bare Ir(111), reaction NMe2* + H* → HNMe2 (ligand's removal by adsorbed hydrogen; following HNMe2 → NMe2* + H*), 1.02 nm² cell by r2SCAN+rVV10 → d(H–N) at the TS (bond formed) 1.64 angstrom, length of the shortest of 3 scissile H–Ir bonds in the TS geometry 1.69 angstrom, length of the longest of 3 scissile H–Ir bonds in the TS geometry 2.92 angstrom, transition-state interatomic distance of the N–Ir bond broken in the reaction, smaller of two values 2.03 angstrom, TS bond length of the longer of the two N–Ir bonds that are cleaved 3.64 angstrom, ν$_i$(TS), lower bound 878 1/cm
adsorbate-free Mo(110), surface Mo atom (bonded to H and 10 Mo, and to B of the adsorbate; 0.1 Å above the adsorbate-free surface's top heavy atom; one of 3 alike) beside the adsorbed product of the step BH3 → BH2* + H*, 0.89 nm⁻² coverage by r2SCAN+rVV10 (remark: the product may have lower forms) → molybdenum–hydrogen bond length 2.09 angstrom, length of the shortest molybdenum–molybdenum bond 2.71 angstrom, largest bonded Mo–Mo distance 3.20 angstrom, distance from surface Mo to the bonded B atom of the adsorbate 2.14 angstrom
the gas-phase reaction Sr(NEt2)2 → SrH(NEt2) + EtN=CHMe by transition-state theory on CCSD(T)//PBE0-D3(BJ) (remark: not checked against measurements; the saddle lies below the separated products) → log10 of the first-order rate coefficient at the high-pressure limit, in s⁻¹, at 200 °C 2.0, log10 of the first-order rate coefficient at the high-pressure limit, in s⁻¹, at 300 °C 4.8, log10 of the first-order rate coefficient at the high-pressure limit, in s⁻¹, at 400 °C 6.1
a single Mo adatom on Pt(100) by PBEsol (remark: the same calculation in r2SCAN+rVV10 missed its lab check on metal adatoms; the adatom is metastable, as it's lower once it enters or rearranges the surface) → adatom adsorption energy E$_{ads}$ (gas-phase atom as zero, negative if bound) -6.732 eV
amorphous ternary oxide containing indium and zinc in a mole ratio of 1 to 3, Zn atom (bonded to 4 O; 3.46 Å from the defect) (the higher in coupling of 2 such) at an O vacancy holding one H (charge +1; as H on metal; the missing O was bonded to 2 In and 1 Zn; nearest metals Zn at 1.8 Å, In at 2.1 Å, Zn at 2.7 Å, In at 2.7 Å and Zn at 2.9 Å) by LAK on r2SCAN geometries (remark: such values missed their lab check; a learned potential made the glass; includes a lasting rearrangement of the glass) → ⁶⁷Zn quadrupole coupling constant (C_Q) 47.8 MHz
gas-phase electron-impact dissociative ionization e + ZrCl$_4$(NH$_3$) → ZrCl$_4$⁺ + NH$_3$ + 2e by PBE0-D3(BJ)//ωB97X-D3(BJ) (remark: not checked against measurements) → 0 K thermochemical threshold energy 12.04 eV
B$_2$H$_6$ on α-cristobalite SiO$_2$(101) with 2.4 trimethylsiloxy and 2.4 OH groups per nm², adsorbed without dissociation, 0.61/nm² by RPBE-D3//r2SCAN+rVV10 (remark: not checked against measurements; one of several forms of this termination) → adsorption energy E$_{ads}$ (negative = exothermic) -0.29 eV
gaseous RuO3(OOSi(OSiH3)3)(OH) by ωB97X-D3(BJ) (remark: a species has a lower, rearranged form) → μ 1.53 D